Simulation summary

PBEsol run on monoclinic Hf₀.₅Zr₀.₅O₂ (P21/c) with uncompensated O vacancies on 1.56% of O sites, epitaxially strained to the (001) plane of the polar phase at +2% biaxial strain, in its own lowest-energy orientation, single Hf₁₆Zr₁₆O₆₃ SQS (remark: not checked against measurements) finished: calculated band gap (counting any defect levels) = 1.4 eV
HSE06-D3(BJ)//r²SCAN+rVV10 run on α-AlF₃(011̄2) with a single AlF₃ ad-unit, ligand transfer F* + B(CH3)3 → CH3* + BF(CH3)2, which hands CH3 to the added Al atom (originally bonded to 5 F), simulation cell with a 1.92 nm² cross-section parallel to the surface (remark: r2SCAN+rVV10 missed its lab check on barriers; a higher saddle may lie on the way; the saddle covers only a later part of the step) finished: activation barrier (from the adsorbed state) = 1.27 eV, transition-state energy (relative to the separated reactants) = 0.65 eV, overall barrier (largest rise from any state to a later one, desorption included) = 1.27 eV
RPBE run on carbon substituted on a Si site at the CSL interface between C54-type TiSi₂(001) and N-terminated TiN(111), 1 solute per 1.38 nm², 7:19 surface-cell coincidence, twist 4.2°, TiN strain -3.1% and -3.6%, axes set so that a < b < c (remark: the same calculation in r2SCAN missed its lab check; an idealized interface, with no sites tried inside the TiN; the host has moments that may be an artifact; the conductor would break within itself first; the fracture surfaces are metastable) finished: Rice-Wang change in the work of separation per solute atom (negative if embrittling) (solute on the TiSi2 fracture surface) = -0.51 eV
transition-state theory on r²SCAN+rVV10 run on a-InGaZnO₄, reaction Ga-O + H2O → Ga-OH + H-O of one molecule with one Ga-O bond, single typical site, bond length 1.84 Å, target Ga coordination: 4 O, leaving O coordination: 2 Ga and 1 Zn, angles to the bond at O: 115°, 122° (remark: not checked against measurements; a learned potential made the glass; other bonds change too; includes the molecule's move from another atom, where it may react more easily; the attacked bond doesn't fully break; a higher saddle may lie on the way; no tunnelling or back reaction) finished: log10 of the prefactor in s⁻¹ (including the zero-point term, 25 °C) = 13.7, log10 of the prefactor in s⁻¹ (including the zero-point term, 400 °C) = 13.5, log10 of the prefactor in s⁻¹ (including the zero-point term, 900 °C) = 13.5
r²SCAN+rVV10//rev-vdW-DF2 run on splitting of surface-bound AlI₃ into adsorbed AlI₂ and one iodine adatom on the aluminum-terminated (110) face of Al₃Ta precovered with 17.9 tantalum atoms per square nanometer, 1.4 nm² of surface per periodic cell (remark: the same calculation in rev-vdW-DF2 missed its lab check on clean surfaces' barriers; an adsorbed state may be short-lived; it may split as it lands; further bonds break past the saddle) finished: activation barrier from the adsorbed reactant = 0.04 eV
r²SCAN on HSE06 geometries run on cubic diamond (C), defect pair of boron on a lattice site and germanium on a lattice site, S = 1/2 center, net charge 0, symmetry ~C3v finished: net spin on all the B atoms = 0.27 electrons, net spin on all the C atoms = 0.55 electrons, net spin on all the Ge atoms = 0.17 electrons
HSE06 run on baddeleyite-type HfO₂, iron interstitial, lowest-energy configuration for each charge state (remark: the supercell may bias an open shell's anisotropy; not checked against measurements) finished: change in formation energy at a hydrostatic volume change of -1.5% (charge +1, Fermi level at the valence band top) = 123 meV, change in formation energy at a hydrostatic volume change of +1.5% (charge +1, Fermi level at the valence band top) = -134 meV, change in formation energy at -2% biaxial strain in the (001) plane (charge +1, Fermi level at the valence band top) = 218 meV, change in formation energy at +2% biaxial strain in the (001) plane (charge +1, Fermi level at the valence band top) = -228 meV, change in formation energy at -1% strain under uniaxial stress along [100] (charge +1, Fermi level at the valence band top) = 29 meV, change in formation energy at +1% strain under uniaxial stress along [100] (charge +1, Fermi level at the valence band top) = -33 meV
RPBE at r²SCAN's lattice run on wurtzite AlN (P6₃mc, No. 186), defect pair of zirconium on the aluminum site and a nitrogen interstitial, +1 charge state, slightly distorted from Cs to C1 symmetry (remark: the structure changed as it relaxed) finished: bond length N-N (at the defect) = 1.364 Å
r2SCAN run on zinc-blende CdTe, defect pair of a cadmium-site vacancy and the hydrogen interstitial, charge +1, Cs symmetry, local vibrational mode: the 2nd highest of 3 found about its light atoms, a bend or wag of H across its bond to Te finished: harmonic wavenumber = 381 cm-1, harmonic wavenumber (64-site cell, one k-point) = 390 cm-1, harmonic wavenumber (D in place of the defect's H) = 272 cm-1
PBEsol on r²SCAN geometries run on CoSi₂ (Fm3̄m, No. 225), vacancy-mediated scandium diffusion, from substitutional Sc on the Co sublattice plus an Co vacancy, the most stable pair having Sc on an Si site (remark: not checked against measurements; activation energies built on it missed their lab check) finished: migration barrier (in all three dimensions) = 2.29 eV, top of the highest hop in which the guest moves (above the lowest guest-vacancy pair) = 2.29 eV
HISS run on missing oxygen atom with 2 added fluorine atoms near the interface of Al₂O₃ with the cation-terminated In₀.₅Ga₀.₅As(001) substrate, 0.1 Å beneath interface 1 in In₀.₅Ga₀.₅As, upper cation-terminated (001) In₀.₅Ga₀.₅As–Al₂O₃ interface (remark: one site in one model; a nearby site is lower; a lower state of another sort isn't counted; not checked against measurements) finished: binding energy (positive if bound) relative to 2 free F atoms (charge 0 before and after) = 9.27 eV, binding energy (positive if bound) relative to 2 free F atoms (Fermi level at the VBM of In0.5Ga0.5As) = 9.27 eV, binding energy (positive if bound) relative to 2 free F atoms (Fermi level at mid-gap of In0.5Ga0.5As) = 9.27 eV, binding energy (positive if bound) relative to 2 free F atoms (Fermi level at the CBM of In0.5Ga0.5As) = 9.27 eV
r²SCAN+rVV10 run on a shorted capacitor of tetragonal (P42/nmc) ZrO2 (100) between Pt(110) electrodes, 8 cation planes thick, clamped to the polar phase's lattice, pseudocubic indices, fourfold axis in the plane along the polar phase's long axis, fcc Pt strained to fit the film, abrupt single-domain model, planes counted from an interface, mean of both sides (remark: not checked against measurements; the electrode is strained by up to 5.3%; an electrode reconstructed) finished: density of states at the Fermi level in cation plane 1 = 0.0355 per eV per cation, density of states at the Fermi level in cation plane 2 = 0.0022 per eV per cation, density of states at the Fermi level in cation plane 3 = 0.00019 per eV per cation, density of states at the Fermi level in cation plane 4 = 1.95e-05 per eV per cation
optB88-vdW//rev-vdW-DF2 run on elementary step HCOOH* → COOH* + H* on C₂H₅-covered Ru(101̄5) with 5.9 preadsorbed C₂H₅ per nm², 1.35 nm² of surface per periodic cell (remark: the same calculation in rev-vdW-DF2 missed its lab check on clean surfaces' barriers; the layer has a lower arrangement that the search missed; the search may have missed a lower arrangement of the layer; the clean surface's value is doubtful) finished: energy of the transition state less that on the clean surface, both relative to the gas = 1.41 eV
LAK on r²SCAN geometries run on amorphous In2O3, O atom (bonded to 3 In; to 4 In without the defect; 3.56 Å from the defect) at interstitial H (charge -1; as a hydroxyl; nearest metals In at 2.5 Å, In at 2.6 Å, In at 2.8 Å, In at 2.9 Å and In at 3.3 Å) (remark: such values missed their lab check; a learned potential made the glass; it may ionize in a larger cell; metals trap two of the electrons, and in HSE06 such forms are almost never as stable as charge +1) finished: quadrupole coupling C_Q of ¹⁷O = 3.17 MHz
DD-PBE0 on HSE06 geometries run on monoclinic Ga₂O₃, defect pair of zinc on the gallium site and zinc on the gallium site, charge -1, spin 1/2, on the Ga site with 4 O at a mean 1.84 Å and the Ga site with 4 O at a mean 1.84 Å, about Cs symmetry, nucleus: Ga with 4 O at 1.83 to 1.86 Å, 3.28 Å from the atom with the most spin, mean of 2 alike finished: quadrupole coupling eQVzz/h of ⁶⁹Ga = 14.8 MHz, net spin on the atom (in its Voronoi cell) = -0.002 electrons
r²SCAN+rVV10 run on amorphous SiO2 with 4.1 F per nm², etch step (*O)2SiF2 + CF3(g) → (*O)SiF2(CF3) + *O• (CF3• breaking the Si-O back bond, from the Si side), at a site with one Si that starts bonded to F at 1.56, F at 1.58, O at 1.60 and O at 1.61 Å, whose 1.61 Å bond breaks, 1.45 nm² cell (remark: not checked against measurements; one patch of a glass that a learned potential made; one site of one small amorphous model; the surface is metastable, as it has a lower form) finished: adsorption energy before reaction (negative if bound) = -0.34 eV
r²SCAN+rVV10 run on Hf on Se's site in free-standing monolayer 2H-MoSe2 (remark: such values missed their lab check) finished: transition level above valence band (+1/0) = 0.07 eV, transition level below conduction band (+1/0) = 1.50 eV, transition level relative to the vacuum level (+1/0) = -5.51 eV
PW6B95-D3(BJ)//ωB97X-D3(BJ) run on gas-phase reaction MoCp2 + Si(OH)(OSiH3)3 → MoH(OSi(OSiH3)3)Cp2, second reactant: a molecular model of a lone silanol; surface modeled: silica (remark: not checked against measurements) finished: activation enthalpy at 298 K (from separated reactants, triplet path) = 61.8 kJ/mol
HSE06 on r²SCAN geometries run on In-Ga-Zn oxide (amorphous, 2:3:1 metal atomic ratio), O atom (bonded to 1 In and 2 Ga; 3.20 Å from the defect) at an O vacancy (charge 0; the missing O was bonded to 1 In and 2 Ga; nearest metals Ga at 1.6 Å, Ga at 1.6 Å, In at 2.3 Å, Ga at 3.5 Å and Ga at 3.8 Å) (remark: such values missed their lab check; a learned potential made the glass) finished: quadrupole coupling C_Q of ¹⁷O = 6.44 MHz
ωB97M-V//ωB97X-D3(BJ) run on gaseous TeCl(NMe2), name: chloro(dimethylamido)tellurium (remark: not checked against measurements; the ion is at best metastable) finished: adiabatic ionization energy = 7.88 eV
HSE06 (partly with r²SCAN force constants) + T-matrix and Boltzmann transport run on TeZn (F4̄3m, No. 216), fluorine on the tellurium site, 1E20 defects/cm3 of charge +1, F relaxes away from the ideal site, phonon scattering by carriers not included (remark: the same calculation in r2SCAN missed its lab check on dopants that give free carriers; the defect's scattering is probably a little low) finished: lattice thermal conductivity at 300 K (with only the defect's force-constant change) = 6.46 W/(m K)
r²SCAN on r²SCAN+rVV10 geometries run on clean (110)-oriented GaAs surface, Si atom (bonded to 2 N and 2 C) of intact adsorbed SiMe2(NMe2)2, adsorbed at an areal density of 0.74/nm² finished: Bader charge of Si (ground state) = 2.92 e, Bader charge of Si (with the core hole, counting its charge) = 2.35 e, adsorbate's gain of Bader electrons with the core hole (which overstates the charge transfer) = 0.15
ωB97X-D3(BJ) run on transition state of the gas-phase protolysis Ti(CH3)2Cp2 + HI → Ti(CH3)2CpI + CpH, singlet PES, step 2/2 finished: Ti-C distance (bond that the reaction breaks) = 2.55 Å, Ti-C Mayer bond order (bond that the reaction breaks) = 0.99, H-I distance (bond that the reaction breaks) = 2.54 Å, H-I Mayer bond order (bond that the reaction breaks) = 0.14, Ti-I distance (bond that the reaction forms) = 3.77 Å, Ti-I Mayer bond order (bond that the reaction forms) = 0.32
HSE06 on r²SCAN geometries run on AlAs (F4̄3m, No. 216), zinc on the aluminum sublattice at the As-core 90° Shockley partial dislocation, Burgers vector 1/6⟨112⟩, line along ⟨110⟩, glide plane (111), core structure: glide set, with the double-period reconstruction, one defect per 16.1 Å of line (remark: the same calculation in r2SCAN missed its lab check in Si; includes the potential of a charged line, which depends on the cell) finished: binding energy to the dislocation (positive if they attract, charge -1) = 0.69 eV
RPBE on rescaled r²SCAN geometries run on Os (P6₃/mmc, No. 194), freestanding 1.08-nm-thick (0001)-oriented thin film, thickness: 5 atomic layers, top-side adsorbate: ordered N at 7.7 atoms/nm², temperature: 300 K, transport direction: [11̄00] (remark: not checked against measurements) finished: ballistic conductance per width = 16.9 G₀/nm, ballistic conductance per cross-sectional area = 1.20 ×10¹⁵ S/m², ratio to the bulk's ballistic conductance per area = 1.08, ratio to the bulk's conductivity (at the same constant relaxation time) = 0.729, ratio to the clean film's ballistic conductance (along the same crystal direction) = 0.779
PBEsol on r²SCAN geometries run on Ta2N (P-31m), Os migration by the vacancy mechanism, on Ta's site, paired with a vacancy of Ta (remark: not checked against measurements) finished: solute-vacancy binding energy (positive if they attract) = 0.59 eV
HSE06 run on cassiterite (O₂Sn), defect pair of indium on the tin site and indium on the tin site, charge 0, spin 1, about Cs symmetry, nucleus: Sn with 6 O at 2.01 to 2.16 Å, 5.13 Å from the atom with the most spin finished: net spin on the atom (in its Voronoi cell) = -0.006 electrons, net s spin on the atom (in its PAW sphere) = -0.003 electrons, net p spin on the atom (in its PAW sphere) = -0.007 electrons, net d spin on the atom (in its PAW sphere) = -0.003 electrons, net f spin on the atom (in its PAW sphere) = 0.001 electrons
r²SCAN+rVV10 run on unsupported ultrathin film of alpha-phase Al₂O₃ (corundum, R3̄c) consisting of 12 cation layers parallel to (101̄0), indexed using lattice constants 4.8 × 4.8 × 13.0 Å, O-to-N exchange, 2 × (3 O out, 2 N in) per face per lateral cell of 62 Å² (remark: not checked against measurements) finished: surface energy (mean of both faces, relative to the crystal and free NH3 and H2O at 0 K) = 5.9 J/m2, energy relative to the bulk α (corundum, R-3c) phase and free NH3 and H2O at 0 K = 948.4 meV per cation, energy change from the bare film (per 3 O replaced by 2 N, taking up NH3 and giving off H2O, negative if favorable) = 6.270 eV, magnitude of the difference between its faces' vacuum levels = 0.00 eV
PBEsol ΔSCF on r²SCAN+rVV10 geometries run on OH-terminated anatase TiO₂(001) (4.7 terminal OH nm⁻²), O atom (in HO2; bonded to O, and to Ti of the surface; accepting an H bond from O) of the adsorbed product of the step OH* + H2O2 → OOH* + H2O, adsorbed at an areal density of 0.78/nm² (remark: the real surface's full reconstruction is left out; the product may have lower forms; less sure, as electrons probably drifted into a level that the hole pulls down) finished: core-level O 1s binding energy (from the vacuum level of the adsorbate-free surface, calibrated to one measured line) = 538.03 eV, core-level O 1s binding-energy shift (relative to the substrate's own line) = 2.35 eV
HSE06 run on zincite (OZn), ruthenium on the zinc site, total spin moment of 4 μB in the +2 charge state and 5 μB in the +1 charge state, with a metastable structure in the +2 charge state (remark: a lower electronic state was found; one vibration describes it poorly; such values missed their lab check) finished: Huang Rhys factor (charge +2, from the geometry of charge +1) = 37, effective phonon energy (charge +2, along the +2/+1 configuration coordinate) = 40 meV, effective phonon energy (charge +1, along the +2/+1 configuration coordinate) = 38 meV
HSE06 on r²SCAN geometries run on amorphous In-Ga-Zn oxide (In:Ga:Zn = 3:2:1), O atom (bonded to 2 Ga and 1 Zn; 2.65 Å from the defect) at an O vacancy holding one H (charge -1; as H on metal; the missing O was bonded to 2 In, 1 Ga and 1 Zn; nearest metals Ga at 2.1 Å, In at 2.1 Å, Zn at 2.5 Å, In at 2.5 Å and In at 3.6 Å) (remark: such values missed their lab check; a learned potential made the glass; metals trap two of the electrons, and in HSE06 such forms are almost never as stable as charge +1; includes a lasting rearrangement of the glass) finished: quadrupole coupling C_Q of ¹⁷O = 3.43 MHz
r2SCAN run on V_O + Se near the interface of a-Al₂O₃ on a-InGaZnO₄, within non-crystalline InGaZnO₄, 0.2 Å from interface no. 1 (remark: one site in one model; a lower structure may be missing; its depth differs with its charge; not checked against measurements) finished: binding energy (positive if bound) relative to a free Se atom (charge +2 before and after) = 1.60 eV